First-principles data

bilayer of GaSe-type GaInSe2 (Se-Ga-In-Se from the bottom) in AbbA CaaC stacking, site order: bottom to top, uppercase = anion by optB86b-vdW (remark: not checked against measurements) → absolute VBM position (referenced to the vacuum above) -5.932 eV, energy of the conduction band bottom with the top-side vacuum level set to zero -4.934 eV
rhenium (P6₃/mmc), free-standing (101̄1) nanofilm (thickness 0.63 nm), 6 atomic layers thick, both Re surface layers 0.35 Å above the subsurface layer as cut, current in the [12̄10] direction at 300 K by PBEsol on rescaled r2SCAN geometries (remark: not checked against measurements) → ballistic conductance per unit width 11.8 G₀/nm, ballistic Landauer conductance per cross-sectional area G/A 1.46 ×10¹⁵ S/m², ballistic conductance per unit area relative to bulk 1.26, relative conductivity σ/σ_bulk (constant-τ approximation, same τ for both) 1.04
wurtzite AlN (P63mc), Ca on Al's site next to Sc on Al's site, charge +1, spin 1, about Cs symmetry, nucleus: N with 4 Al at 1.85 to 1.90 Å, 2.8 Å from the atom with the most spin, mean of 2 alike by HSE06 → nitrogen-14 hyperfine interaction tensor eigenvalue closest to zero 0.02 MHz, ¹⁴N HFC principal value A_ii (second largest in magnitude) 0.05 MHz, largest-magnitude principal value of the ¹⁴N hyperfine tensor 4.97 MHz, core contribution to A_iso(¹⁴N) -1.57 MHz
Rh(cyclo[CCHCHCHCH]) adsorbed on Si-terminated MnP-type RhSi(011) (axes b < a < c) precovered with 15.2 Si per nm², in-plane cell area 1.58 nm² by rev-vdW-DF2 (remark: this method missed its lab check on clean surfaces; the surface itself rearranges; an adsorbed state may be short-lived) → formation energy relative to Rh(s), CH₄(g) and H₂(g) 4.14 eV, adsorption energy penalty vs. the clean surface (positive = weaker binding) -0.97 eV